Relaxed structures from a DFT study of Ir on Zr's site at the prismatic ⟨a⟩ edge dislocation in Zr (P63/mmc)

They can include metastable forms and reference structures, such as a clean host or a free molecule. Learned potentials proposed many of the starting structures, and made any amorphous part.

The defect in the dipole's cell (IrZr647), relaxed in PBEsol with the first 418 atoms held:
648
Lattice="42.8226 0 0 1.4974 33.2304 0 0 0 10.2462" pbc="T T T"
Zr 22.397 1.718 0.001
Zr 19.105 1.843 0.001
Zr 42.098 1.768 0.001
Zr 2.595 1.905 0.001
Zr 5.899 1.98 0.001
Zr 9.207 1.999 0
Zr 12.515 1.992 0
Zr 15.815 1.95 0.001
Zr 27.325 4.314 0.002
Zr 24.057 4.397 0.002
Zr 40.414 4.427 0.001
Zr 20.778 4.509 0.001
Zr 0.894 4.551 0.001
Zr 17.471 4.646 0.001
Zr 4.231 4.682 0.001
Zr 7.544 4.727 0
Zr 10.853 4.735 0
Zr 14.162 4.714 0.001
Zr 28.981 7.032 0.002
Zr 32.212 7.011 0.002
Zr 35.45 7.041 0.002
Zr 25.745 7.098 0.002
Zr 38.702 7.116 0.001
Zr 22.488 7.199 0.002
Zr 41.988 7.227 0.001
Zr 19.185 7.325 0.002
Zr 2.51 7.369 0
Zr 5.886 7.537 -0.001
Zr 15.815 7.493 0.002
Zr 9.193 7.571 0
Zr 12.492 7.559 0
Zr 27.467 9.833 0.002
Zr 30.615 9.784 0.002
Zr 33.768 9.786 0.002
Zr 36.917 9.84 0.002
Zr 24.33 9.92 0.002
Zr 40.05 9.937 0.001
Zr 21.213 10.041 0.002
Zr 43.151 10.082 0
Zr 18.153 10.219 0.001
Zr 3.355 10.304 0
Zr 6.324 10.525 0
Zr 15.158 10.459 0
Zr 9.267 10.57 -0.001
Zr 12.204 10.558 0.001
Zr 29.077 12.608 0.002
Zr 32.178 12.577 0.002
Zr 35.278 12.61 0.002
Zr 25.98 12.685 0.002
Zr 38.373 12.695 0.002
Zr 22.896 12.801 0.002
Zr 41.447 12.831 0.001
Zr 1.659 13.036 0
Zr 19.847 12.976 0.001
Zr 4.687 13.236 0
Zr 16.818 13.181 0.001
Zr 7.727 13.33 0
Zr 10.751 13.344 0
Zr 13.777 13.309 0.001
Zr 24.507 15.57 0.001
Zr 21.46 15.733 0.001
Zr 42.86 15.772 0.001
Zr 18.414 15.911 0.001
Zr 3.085 15.954 0
Zr 15.351 16.044 0
Zr 6.154 16.076 0
Zr 9.221 16.135 0
Zr 12.281 16.124 0
Zr 23.054 18.491 0.001
Zr 19.999 18.65 0.001
Zr 4.565 18.797 0
Zr 16.923 18.771 0
Zr 7.654 18.88 0
Zr 10.747 18.906 0
Zr 13.839 18.861 0
Zr 21.606 21.376 0
Zr 18.519 21.497 0
Zr 6.061 21.604 0
Zr 12.302 21.647 0
Zr 15.416 21.59 0
Zr 9.18 21.653 0
Zr 20.145 24.205 0
Zr 4.434 24.31 0.001
Zr 17.028 24.303 0
Zr 7.579 24.374 0
Zr 10.735 24.395 0
Zr 13.888 24.37 0
Zr 18.805 26.991 0
Zr 5.873 27.066 0.001
Zr 9.109 27.109 0
Zr 12.341 27.111 0
Zr 15.57 27.069 0
Zr 20.538 29.638 0
Zr 4.163 29.723 0.001
Zr 17.263 29.738 0
Zr 7.441 29.791 0
Zr 10.717 29.817 0
Zr 13.992 29.8 0
Zr 22.217 32.285 0.001
Zr 18.929 32.405 0.001
Zr 5.774 32.464 0.001
Zr 9.064 32.509 0
Zr 12.359 32.514 0
Zr 15.648 32.483 0.001
Zr 20.722 0.927 2.562
Zr 0.959 1.019 2.562
Zr 17.437 1.04 2.562
Zr 4.252 1.104 2.562
Zr 7.548 1.144 2.562
Zr 10.858 1.146 2.562
Zr 14.158 1.115 2.562
Zr 25.674 3.481 2.563
Zr 22.4 3.577 2.563
Zr 42.074 3.641 2.563
Zr 19.111 3.702 2.562
Zr 2.565 3.772 2.562
Zr 5.868 3.815 2.562
Zr 9.192 3.811 2.562
Zr 12.52 3.81 2.562
Zr 15.829 3.793 2.562
Zr 30.59 6.118 2.563
Zr 33.822 6.127 2.563
Zr 24.126 6.227 2.563
Zr 27.36 6.154 2.563
Zr 37.06 6.177 2.563
Zr 20.871 6.325 2.563
Zr 40.314 6.259 2.563
Zr 0.78 6.364 2.562
Zr 4.149 6.444 2.561
Zr 7.514 6.436 2.561
Zr 10.855 6.436 2.562
Zr 14.204 6.439 2.563
Zr 17.565 6.43 2.563
Zr 32.183 8.837 2.564
Zr 25.886 8.916 2.563
Zr 29.029 8.854 2.564
Zr 35.339 8.866 2.564
Zr 38.481 8.937 2.563
Zr 22.765 9.011 2.563
Zr 41.598 9.038 2.562
Zr 19.672 9.122 2.563
Zr 1.852 9.156 2.561
Zr 7.788 9.242 2.561
Zr 10.742 9.245 2.56
Zr 13.693 9.245 2.559
Zr 4.849 9.253 2.56
Zr 16.643 9.253 2.563
Zr 27.494 11.63 2.563
Zr 30.61 11.58 2.564
Zr 33.733 11.583 2.563
Zr 36.851 11.641 2.563
Zr 24.39 11.719 2.563
Zr 39.957 11.738 2.563
Zr 21.299 11.835 2.563
Zr 43.042 11.869 2.562
Zr 3.256 12.031 2.561
Zr 18.245 11.991 2.562
Zr 6.252 12.135 2.561
Zr 9.245 12.12 2.561
Zr 12.247 12.128 2.562
Zr 15.234 12.129 2.562
Zr 25.983 14.445 2.563
Zr 29.068 14.361 2.563
Zr 22.905 14.56 2.562
Zr 41.419 14.58 2.563
Zr 19.847 14.716 2.562
Zr 1.649 14.751 2.562
Zr 4.686 14.91 2.562
Zr 16.806 14.877 2.562
Zr 7.721 14.977 2.562
Zr 10.741 14.984 2.562
Zr 13.764 14.97 2.562
Zr 24.488 17.296 2.563
Zr 21.44 17.472 2.562
Zr 18.396 17.64 2.562
Zr 3.083 17.668 2.562
Zr 6.146 17.778 2.561
Zr 9.209 17.829 2.561
Zr 12.265 17.821 2.561
Zr 15.333 17.754 2.562
Zr 23.052 20.226 2.562
Zr 20.008 20.408 2.561
Zr 16.929 20.532 2.562
Zr 4.534 20.555 2.562
Zr 7.631 20.631 2.562
Zr 13.832 20.615 2.561
Zr 10.731 20.654 2.562
Zr 21.695 23.168 2.561
Zr 18.584 23.295 2.561
Zr 6 23.404 2.562
Zr 12.303 23.443 2.561
Zr 15.45 23.387 2.561
Zr 9.15 23.45 2.561
Zr 20.449 26.014 2.561
Zr 17.187 26.119 2.561
Zr 7.483 26.199 2.562
Zr 10.718 26.221 2.562
Zr 13.95 26.192 2.561
Zr 18.88 28.819 2.561
Zr 5.808 28.908 2.562
Zr 15.611 28.906 2.561
Zr 9.079 28.956 2.562
Zr 12.346 28.957 2.561
Zr 20.542 31.496 2.562
Zr 4.143 31.59 2.562
Zr 17.265 31.596 2.562
Zr 7.425 31.656 2.562
Zr 10.708 31.683 2.562
Zr 13.991 31.662 2.562
Zr 22.397 1.718 5.124
Zr 19.105 1.843 5.124
Zr 42.098 1.768 5.124
Zr 2.595 1.905 5.124
Zr 5.899 1.98 5.124
Zr 9.207 1.999 5.123
Zr 12.515 1.992 5.123
Zr 15.815 1.95 5.124
Zr 27.325 4.314 5.125
Zr 24.057 4.397 5.125
Zr 40.414 4.427 5.124
Zr 20.778 4.509 5.124
Zr 0.894 4.551 5.124
Zr 17.471 4.646 5.124
Zr 4.231 4.682 5.124
Zr 7.544 4.728 5.123
Zr 10.853 4.735 5.123
Zr 14.162 4.714 5.124
Zr 28.981 7.032 5.125
Zr 32.212 7.011 5.125
Zr 35.45 7.041 5.125
Zr 25.745 7.098 5.125
Zr 38.702 7.116 5.125
Zr 22.489 7.199 5.125
Zr 41.988 7.227 5.124
Zr 19.185 7.325 5.125
Zr 2.51 7.369 5.123
Zr 5.886 7.537 5.122
Zr 15.815 7.493 5.125
Zr 9.193 7.571 5.123
Zr 12.492 7.559 5.123
Zr 27.467 9.833 5.125
Zr 30.615 9.784 5.125
Zr 33.768 9.786 5.125
Zr 36.917 9.84 5.125
Zr 24.33 9.92 5.125
Zr 40.05 9.937 5.124
Zr 21.213 10.041 5.125
Zr 43.151 10.082 5.123
Zr 18.153 10.219 5.124
Zr 3.355 10.304 5.123
Zr 6.324 10.525 5.123
Zr 15.158 10.459 5.123
Zr 9.267 10.57 5.123
Zr 12.204 10.558 5.124
Zr 29.077 12.608 5.125
Zr 32.178 12.577 5.125
Zr 35.278 12.609 5.125
Zr 25.98 12.685 5.125
Zr 38.373 12.694 5.125
Zr 22.896 12.801 5.125
Zr 41.447 12.831 5.124
Zr 1.659 13.036 5.123
Zr 19.847 12.975 5.125
Zr 4.687 13.236 5.123
Zr 16.818 13.181 5.124
Zr 7.727 13.33 5.123
Zr 10.75 13.344 5.123
Zr 13.776 13.309 5.124
Zr 24.507 15.57 5.124
Zr 21.46 15.733 5.124
Zr 42.86 15.772 5.124
Zr 18.414 15.911 5.124
Zr 3.085 15.954 5.123
Zr 15.351 16.044 5.124
Zr 6.154 16.076 5.123
Zr 9.221 16.135 5.123
Zr 12.281 16.124 5.123
Zr 23.054 18.491 5.124
Zr 19.999 18.65 5.124
Zr 4.565 18.797 5.123
Zr 16.923 18.771 5.124
Zr 7.654 18.88 5.123
Zr 10.747 18.906 5.123
Zr 13.839 18.861 5.123
Zr 21.606 21.376 5.123
Zr 18.519 21.497 5.123
Zr 6.061 21.604 5.123
Zr 12.302 21.647 5.123
Zr 15.416 21.59 5.123
Zr 9.18 21.653 5.123
Zr 20.145 24.205 5.123
Zr 4.434 24.31 5.124
Zr 17.028 24.303 5.123
Zr 7.579 24.374 5.123
Zr 10.735 24.395 5.123
Zr 13.888 24.37 5.123
Zr 18.805 26.991 5.123
Zr 5.873 27.066 5.124
Zr 9.109 27.109 5.123
Zr 12.341 27.111 5.123
Zr 15.57 27.069 5.123
Zr 20.538 29.638 5.123
Zr 4.163 29.723 5.124
Zr 17.263 29.738 5.123
Zr 7.441 29.791 5.123
Zr 10.717 29.817 5.123
Zr 13.992 29.8 5.123
Zr 22.217 32.285 5.124
Zr 18.929 32.405 5.124
Zr 5.774 32.464 5.124
Zr 9.064 32.509 5.124
Zr 12.359 32.514 5.123
Zr 15.648 32.483 5.124
Zr 20.722 0.927 7.685
Zr 0.959 1.019 7.685
Zr 17.437 1.04 7.685
Zr 4.252 1.104 7.685
Zr 7.547 1.144 7.685
Zr 10.857 1.146 7.685
Zr 14.158 1.115 7.685
Zr 25.674 3.481 7.686
Zr 22.4 3.577 7.686
Zr 42.074 3.641 7.686
Zr 19.111 3.702 7.685
Zr 2.565 3.772 7.686
Zr 5.868 3.815 7.685
Zr 9.192 3.811 7.685
Zr 12.52 3.81 7.685
Zr 15.829 3.793 7.685
Zr 30.59 6.118 7.686
Zr 33.822 6.127 7.686
Zr 24.126 6.227 7.686
Zr 27.36 6.154 7.686
Zr 37.06 6.177 7.686
Zr 20.871 6.325 7.686
Zr 40.314 6.259 7.686
Zr 0.78 6.364 7.685
Zr 4.149 6.444 7.684
Zr 7.513 6.436 7.684
Zr 10.855 6.436 7.685
Zr 14.203 6.439 7.686
Zr 17.565 6.43 7.686
Zr 32.183 8.837 7.687
Zr 25.886 8.916 7.686
Zr 29.029 8.854 7.687
Zr 35.339 8.866 7.687
Zr 38.481 8.937 7.686
Zr 22.765 9.011 7.686
Zr 41.598 9.038 7.685
Zr 19.672 9.122 7.686
Zr 1.852 9.156 7.684
Zr 7.788 9.242 7.684
Zr 10.742 9.245 7.683
Zr 13.693 9.245 7.682
Zr 4.849 9.253 7.683
Zr 16.643 9.253 7.686
Zr 27.495 11.63 7.686
Zr 30.61 11.58 7.687
Zr 33.733 11.583 7.687
Zr 36.851 11.641 7.686
Zr 24.39 11.719 7.686
Zr 39.957 11.738 7.686
Zr 21.299 11.835 7.686
Zr 43.042 11.869 7.685
Zr 3.256 12.031 7.684
Zr 18.245 11.991 7.685
Zr 6.252 12.135 7.684
Zr 9.245 12.12 7.684
Zr 12.247 12.129 7.685
Zr 15.234 12.129 7.685
Zr 25.983 14.445 7.686
Zr 29.068 14.36 7.687
Zr 22.905 14.56 7.686
Zr 41.419 14.58 7.686
Zr 19.847 14.716 7.685
Zr 1.649 14.751 7.685
Zr 4.686 14.91 7.685
Zr 16.806 14.877 7.685
Zr 7.721 14.977 7.685
Zr 10.741 14.984 7.685
Zr 13.764 14.969 7.685
Zr 24.488 17.296 7.686
Zr 21.44 17.472 7.685
Zr 18.396 17.64 7.685
Zr 3.083 17.668 7.685
Zr 6.146 17.778 7.684
Zr 9.209 17.829 7.684
Zr 12.265 17.821 7.684
Zr 15.333 17.754 7.685
Zr 23.052 20.226 7.685
Zr 20.008 20.408 7.684
Zr 16.929 20.532 7.684
Zr 4.534 20.555 7.685
Zr 7.631 20.631 7.685
Zr 13.832 20.615 7.684
Zr 10.731 20.654 7.685
Zr 21.695 23.168 7.684
Zr 18.584 23.295 7.684
Zr 6 23.404 7.685
Zr 12.303 23.443 7.684
Zr 15.45 23.387 7.684
Zr 9.15 23.45 7.684
Zr 20.449 26.014 7.684
Zr 17.187 26.119 7.684
Zr 7.483 26.199 7.685
Zr 10.719 26.221 7.684
Zr 13.95 26.192 7.684
Zr 18.88 28.819 7.685
Zr 5.808 28.908 7.685
Zr 15.611 28.906 7.684
Zr 9.079 28.956 7.684
Zr 12.346 28.957 7.685
Zr 20.542 31.496 7.685
Zr 4.143 31.59 7.685
Zr 17.265 31.596 7.685
Zr 7.425 31.656 7.685
Zr 10.708 31.683 7.685
Zr 13.991 31.662 7.685
Zr 32.237 1.548 0.001
Zr 25.691 1.599 -0.001
Zr 28.96 1.551 0.002
Zr 38.811 1.673 0.002
Zr 30.588 4.271 0.004
Zr 33.855 4.28 -0.001
Zr 37.129 4.337 0.002
Zr 30.644 15.413 0
Zr 33.689 15.402 0
Zr 27.572 15.456 0.003
Zr 36.75 15.478 0.001
Zr 39.815 15.598 0.002
Zr 29.129 18.241 0.008
Zr 26.093 18.328 -0.001
Zr 32.167 18.271 0.011
Zr 35.145 18.262 0.003
Zr 38.191 18.351 0.008
Zr 41.245 18.511 0.001
Zr 1.484 18.672 0
Zr 24.653 21.22 0.003
Zr 42.674 21.392 0.001
Zr 2.951 21.51 0.002
Zr 26.206 23.99 0.003
Zr 23.217 24.1 0.004
Zr 40.98 24.091 0.008
Zr 1.283 24.207 0.002
Zr 34.958 24.153 0.025
Zr 25.446 26.807 0.005
Zr 28.923 26.766 0.008
Zr 22.078 26.896 0
Zr 42.253 26.873 0.005
Zr 2.661 26.979 0.003
Zr 23.844 29.507 0.004
Zr 37.171 29.467 0.02
Zr 43.724 29.619 0
Zr 32.125 32.064 0.013
Zr 25.524 32.155 0.001
Zr 38.725 32.172 0.013
Zr 42.002 32.243 0.006
Zr 2.487 32.374 0.001
Zr 29.097 23.953 0.051
Zr 33.619 21.316 0.212
Zr 32.768 26.618 0.477
Zr 27.295 0.721 2.562
Zr 30.577 0.716 2.563
Zr 33.873 0.721 2.563
Zr 24.009 0.812 2.562
Zr 37.165 0.795 2.563
Zr 40.458 0.886 2.563
Zr 28.936 3.421 2.563
Zr 32.217 3.413 2.563
Zr 35.488 3.449 2.563
Zr 38.775 3.53 2.563
Zr 32.157 14.322 2.563
Zr 35.25 14.363 2.564
Zr 38.337 14.466 2.564
Zr 30.619 17.101 2.563
Zr 33.67 17.099 2.563
Zr 27.55 17.159 2.563
Zr 36.73 17.194 2.563
Zr 39.794 17.34 2.563
Zr 42.845 17.508 2.562
Zr 29.102 19.898 2.562
Zr 32.102 19.905 2.564
Zr 35.129 19.926 2.565
Zr 26.075 20.008 2.562
Zr 38.151 20.091 2.564
Zr 41.187 20.266 2.564
Zr 1.434 20.434 2.563
Zr 30.638 22.588 2.567
Zr 27.681 22.71 2.562
Zr 36.257 22.759 2.565
Zr 24.729 22.982 2.562
Zr 39.4 22.978 2.563
Zr 42.516 23.184 2.563
Zr 2.842 23.309 2.562
Zr 33.336 23.483 2.556
Zr 30.48 25.63 2.563
Zr 37.247 25.64 2.565
Zr 27.182 25.726 2.561
Ir 34.597 25.823 2.567
Zr 23.792 25.9 2.561
Zr 40.549 25.887 2.564
Zr 43.833 26.023 2.563
Zr 4.257 26.128 2.562
Zr 35.288 28.409 2.565
Zr 28.794 28.531 2.562
Zr 38.723 28.521 2.563
Zr 25.481 28.596 2.562
Zr 32.073 28.6 2.562
Zr 22.157 28.708 2.562
Zr 42.064 28.706 2.563
Zr 2.535 28.821 2.563
Zr 30.425 31.225 2.562
Zr 33.764 31.24 2.562
Zr 27.131 31.276 2.562
Zr 37.02 31.264 2.563
Zr 40.334 31.334 2.563
Zr 23.829 31.379 2.562
Zr 43.672 31.486 2.562
Zr 32.767 26.622 4.65
Zr 33.618 21.323 4.907
Zr 32.236 1.548 5.125
Zr 25.692 1.598 5.127
Zr 28.96 1.551 5.125
Zr 35.521 1.586 5.127
Zr 38.81 1.673 5.123
Zr 30.588 4.271 5.122
Zr 33.855 4.28 5.127
Zr 37.13 4.337 5.124
Zr 30.644 15.412 5.127
Zr 33.689 15.401 5.127
Zr 27.573 15.456 5.124
Zr 36.75 15.477 5.127
Zr 39.815 15.597 5.125
Zr 29.129 18.24 5.117
Zr 26.093 18.327 5.127
Zr 32.168 18.269 5.115
Zr 35.145 18.259 5.124
Zr 38.191 18.35 5.118
Zr 41.245 18.511 5.126
Zr 1.484 18.672 5.125
Zr 27.656 21.088 5.137
Zr 30.647 21.061 5.14
Zr 36.572 21.086 5.138
Zr 24.653 21.221 5.122
Zr 39.615 21.215 5.139
Zr 42.674 21.392 5.126
Zr 2.951 21.51 5.123
Zr 37.924 23.918 5.13
Zr 26.205 23.99 5.123
Zr 29.096 23.952 5.081
Zr 23.217 24.1 5.12
Zr 40.98 24.09 5.119
Zr 1.283 24.207 5.124
Zr 34.96 24.154 5.1
Zr 25.445 26.807 5.117
Zr 28.921 26.767 5.115
Zr 39.017 26.763 5.146
Zr 22.078 26.896 5.123
Zr 42.253 26.873 5.121
Zr 2.661 26.979 5.122
Zr 30.533 29.327 5.138
Zr 27.178 29.401 5.129
Zr 23.844 29.507 5.12
Zr 37.171 29.468 5.107
Zr 40.432 29.497 5.129
Zr 43.724 29.619 5.125
Zr 28.844 32.055 5.136
Zr 32.126 32.064 5.112
Zr 35.422 32.088 5.144
Zr 25.523 32.156 5.125
Zr 38.724 32.173 5.113
Zr 42.003 32.243 5.119
Zr 2.487 32.374 5.124
Zr 35.81 26.876 5.24
Zr 33.805 29.391 5.164
Zr 31.936 24.016 5.376
Zr 27.308 0.715 7.686
Zr 30.573 0.692 7.686
Zr 33.862 0.74 7.686
Zr 24.009 0.809 7.685
Zr 37.182 0.803 7.686
Zr 40.471 0.891 7.686
Zr 28.941 3.418 7.686
Zr 32.204 3.413 7.686
Zr 35.492 3.454 7.686
Zr 38.78 3.535 7.686
Zr 32.153 14.321 7.687
Zr 35.255 14.365 7.687
Zr 38.338 14.469 7.687
Zr 30.616 17.109 7.686
Zr 33.658 17.115 7.687
Zr 27.552 17.157 7.687
Zr 36.727 17.205 7.687
Zr 39.787 17.342 7.686
Zr 42.843 17.503 7.686
Zr 29.109 19.886 7.686
Zr 32.154 19.865 7.687
Zr 35.065 19.944 7.687
Zr 26.062 20.01 7.685
Zr 38.131 20.068 7.687
Zr 41.195 20.264 7.686
Zr 1.437 20.435 7.686
Zr 30.516 22.621 7.685
Zr 33.515 22.614 7.682
Zr 27.635 22.75 7.685
Zr 36.408 22.82 7.686
Zr 24.707 22.976 7.686
Zr 39.445 23.014 7.687
Zr 42.527 23.188 7.686
Zr 2.848 23.309 7.686
Zr 30.407 25.687 7.684
Zr 33.927 25.739 7.687
Zr 37.236 25.703 7.688
Zr 27.155 25.757 7.684
Zr 23.79 25.896 7.684
Zr 40.582 25.897 7.686
Zr 43.844 26.03 7.686
Zr 4.259 26.128 7.686
Zr 32.072 28.324 7.685
Zr 28.81 28.51 7.686
Zr 25.454 28.594 7.685
Zr 35.47 28.638 7.688
Zr 38.709 28.564 7.686
Zr 22.158 28.708 7.685
Zr 42.068 28.705 7.686
Zr 2.541 28.821 7.686
Zr 30.491 31.174 7.686
Zr 33.706 31.219 7.686
Zr 27.13 31.276 7.686
Zr 37.098 31.309 7.687
Zr 23.826 31.376 7.685
Zr 40.36 31.362 7.686
Zr 43.672 31.489 7.685
Zr 31.937 24.015 9.986
Zr 35.811 26.874 10.138
Zr 35.52 1.587 10.245
Zr 27.655 21.088 10.233
Zr 30.646 21.065 10.233
Zr 36.572 21.087 10.236
Zr 39.616 21.215 10.234
Zr 37.923 23.919 10.243
Zr 39.018 26.763 10.227
Zr 30.533 29.328 10.233
Zr 27.179 29.401 10.243
Zr 33.806 29.39 10.209
Zr 40.432 29.497 10.243
Zr 28.843 32.055 10.235
Zr 35.422 32.089 10.229
